Calculated properties

At the HSE level, SrHF in P4/nmm shows a lattice constant a of 4.130 Å, a lattice constant c of 5.837 Å, a density of 3.591 g/cm³, a mean distance to the nearest neighbour of 2.524 Å and a shortest distance between two atoms of 2.516 Å.
At the r²SCAN level, cubic AlZnIr2 in Fm-3m shows a lattice constant a of 5.991 Å, a density of 14.73 g/cm³, a mean distance to the nearest neighbour of 2.594 Å and a shortest distance between two atoms of 2.594 Å.
According to r²SCAN, triclinic Cd4P7Te in P1 (distant pair) has a lattice constant a of 7.643 Å, a lattice constant b of 7.683 Å, a lattice constant c of 10.17 Å and a shortest distance between the two Te atoms of 3.985 Å.
According to r²SCAN, a Fe_In center in chalcopyrite InCuS2 (sublattice concentration 1/8) has a lattice constant a of 5.496 Å, a lattice constant c of 11.03 Å, a mean distance from the doped site to its 4 nearest neighbours of 2.314 Å and a change in volume per atom of -1.819 %.